Simulation summary

Q: What does r²SCAN give for Cu2SiSe4 [I-42m, no. 121]?
A: The density of states within about 0.4 eV of the Fermi energy is 0.687 states/eV per atom.

Task: estimate the BEEF-vdW result for Al3RhLa3Ge2 [P31m, no. 157].
Answer: density of states within about 0.4 eV of the Fermi energy 0.467 states/eV per atom

Task: estimate the r2SCAN+SOC result for an In atom occupying a Sc lattice site (InSc) in ZrSc4N4 [I4/m, no. 87] (1 out of 16).
Answer: density of states within about 0.4 eV of the Fermi energy 0.345 states/eV per atom

Task: estimate the r2SCAN+D3(BJ) result for ZnTi4N2 [Cmcm, no. 63].
Answer: density of states within about 0.4 eV of the Fermi energy 0.425 states/eV per atom

Task: estimate the mBEEF result for Al substituting for In in ZrNi4In [F-43m] (1 in 4).
Answer: density of states within about 0.4 eV of the Fermi energy 0.775 states/eV per atom

Task: estimate the HISS result for a neutral vanadium-on-Ti antisite in VTiTa3C5 [R3m, no. 160] (supercell size: 40 atoms).
Answer: density of states within about 0.4 eV of the Fermi energy 0.253 states/eV per atom

Task: estimate the optB88-vdW result for Pt2Rh [I4/mmm, no. 139].
Answer: density of states within about 0.4 eV of the Fermi energy 1.602 states/eV per atom

Q: What does LDA (VWN) give for GaTiO3 [R3c, no. 161]?
A: The density of states within about 0.4 eV of the Fermi energy is 0.605 states/eV per atom, the spin polarization near EF is 79.40 % and the largest local magnetic moment (spin contribution) is 0.770 μB.

Q: What does HSE06 give for the neutral Co vacancy (VCo) (site 1 of 13) in PdCo13 [Cm, no. 8] (supercell size: 42 atoms) (remark: doubtful: the run may have ended in a false, metastable or unconverged electronic or spin state)?
A: The density of states within about 0.4 eV of the Fermi energy is 0.287 states/eV per atom, the spin polarization near EF is -35.93 %, the total magnetic moment per cell is 74.06 μB and the largest local magnetic moment (spin contribution) is 2.173 μB.

Task: estimate the r²SCAN result for As substituting for Ge in Ni7GeSb2P2 [I4/mmm] (1 in 4).
Answer: density of states within about 0.4 eV of the Fermi energy 0.446 states/eV per atom

Task: estimate the r2SCAN+SOC result for a Pb atom occupying an Al lattice site (PbAl) (14-fold site) in Al3Ni2Pt [P4/mmm, no. 123] (1 out of 12).
Answer: density of states within about 0.4 eV of the Fermi energy 0.388 states/eV per atom

Q: What does LAK give for Rh substituting for Cu in CaCu2O3 [Pmmn] (25% Rh)?
A: The density of states within about 0.4 eV of the Fermi energy is 0.373 states/eV per atom.